Calculated properties

r²SCAN gives La$_{2}$MgRh$_{3}$Ge$_{4}$ (space group No. 115) a La 5d electron count per atom (filled states) of 2.2, a centre of gravity of the occupied La 5d states with respect to the Fermi energy of -2.41 eV, a La 4f electron count per atom (filled states) of 0.2, a centre of gravity of the occupied La 4f states with respect to the Fermi energy of -1.70 eV, a Rh 4d electron count per atom (filled states) of 8.4 and a centre of gravity of the occupied Rh 4d states with respect to the Fermi energy of -2.47 eV.
r²SCAN+rVV10 gives C13H13ClN4O7 (space group P-1) a N 2p electron count per atom (filled states) of 3.1, a nitrogen 2p band centre (filled states only, valence band top at zero) of -6.26 eV, a Cl 3p electron count per atom (filled states) of 1.4 and a chlorine 3p band centre (filled states only, valence band top at zero) of -8.07 eV.